crystal & symmetry & theory & remark & result & experiment \\
\hline
Pd(111)/corundum-structured Al2O3(01−12) stack & - & r2SCAN+rVV10 & - & separation between the metal and substrate slabs 2.07 Å & - \\
ZnSnP2 (zinc tin phosphide) & I-42d, No. 122 & r2SCAN+rVV10 & - & theoretical energy gap including spin-orbit interaction 1.27 eV & band gap 1.45 eV (chalcopyrite, 300 K, direct, undoped) \\
AlP0.9375As0.0625–In0.125Al0.3125Ga0.5625P heterointerface on a (001) GaP substrate & - & HSE06 + SOC & - & conduction band offset of In0.125Al0.3125Ga0.5625P with respect to AlP0.9375As0.0625 0.377 eV; valence band offset of AlP0.9375As0.0625 with respect to In0.125Al0.3125Ga0.5625P -0.427 eV; theoretical band gap Eg of AlP0.9375As0.0625 2.135 eV; theoretical band gap Eg of In0.125Al0.3125Ga0.5625P 2.085 eV & - \\
AgMg(110)/NiGe(111) stack & - & r2SCAN+rVV10 & - & work of separation 1.94 J m⁻²; Wad (capped at 2γ_metal) 1.94 J m⁻²; equilibrium contact angle 38 degrees; separation between the metal and substrate slabs 2.09 Å & - \\
interface between crystalline MoAlC2 and a-HfO2, with 2 interfacial O atoms per nm² & - & r2SCAN with HSE06 band edges & a learned potential made the glass; doubtful & p-type barrier height 4.158 eV & - \\
P-4m2 InGaSb2(100) [zincblende (110)] on I-42d CuInTe2(110) & - & r2SCAN+rVV10 with HSE06 band edges & not checked against measurements & valence band offset of InGaSb2 with respect to CuInTe2 0.46 eV; conduction band offset of InGaSb2 with respect to CuInTe2 -0.26 eV & - \\
Imm2 Cu2SnTe3(010) on Pnma GeSe(001) & - & r2SCAN+rVV10 & this method failed a lab check: work of separation & work of separation 0.31 J m⁻² & - \\
InAs–GaSb heterointerface on a (001) AlSb substrate & - & HSE06 + SOC & - & conduction band offset of GaSb with respect to InAs 0.812 eV; valence band offset of InAs with respect to GaSb -0.521 eV; theoretical band gap Eg of InAs 0.175 eV; theoretical band gap Eg of GaSb 0.466 eV & the interface of GaSb with InAs: conduction band offset 0.92 eV (in size), valence band offset 0.51 eV (GaSb's edge is the higher) \\
Pnma YScO3(110) on P63mc MoN(11-20) & - & r2SCAN+rVV10 & an idealized interface; this method failed its lab check & inverse interface capacitance 1/Ci (ions relaxed) 0.0 m²/F; EOT increase with ions allowed to relax 0.0 Å & - \\
a-La0.6Mg0.4O0.79N0.34 gate dielectric on GaN & - & r²SCAN & a learned potential made the glass & density ρ of the insulating film 5.034 g cm⁻³; relative permittivity of the insulating film at optical frequencies 4.520 & - \\
P63/mmc InSe(0001) on a Pnma SrY2O4(001) substrate & - & r2SCAN+rVV10 & - & work of separation 0.39 J m⁻²; shortest film–substrate distance 2.95 Å; dipole-induced potential shift at the interface -0.03 eV & - \\
I4/mcm W2B(001) on a C2/m Al2O3(100) substrate & - & r2SCAN+rVV10 & this method failed a lab check: work of separation & work of separation 1.47 J m⁻² & - \\
Pm-3m HoHg(110) on a C2/m SrBi2O4(100) substrate & - & r2SCAN+rVV10 & this method failed a lab check: work of separation & work of separation 1.76 J m⁻² & - \\
P63/mmc CaIn2P2(0001) on an I41/amd ScVO4(100) substrate & - & r2SCAN+rVV10 & - & work of separation 1.04 J m⁻²; shortest film–substrate distance 2.12 Å; dipole-induced potential shift at the interface -0.91 eV & - \\
Fm-3m VN(100) on a Pm-3m YPd3(100) substrate & - & r2SCAN+rVV10 & - & work of separation 2.45 J m⁻²; shortest film–substrate distance 2.12 Å; contact potential -0.98 eV & - \\
P21/m HfS3(001) on P-4m2 CdZnTe2(112) [zincblende (110)] & - & r2SCAN+rVV10 & - & work of separation 0.22 J m⁻²; shortest film–substrate distance 3.68 Å; dipole-induced potential shift at the interface -0.08 eV & - \\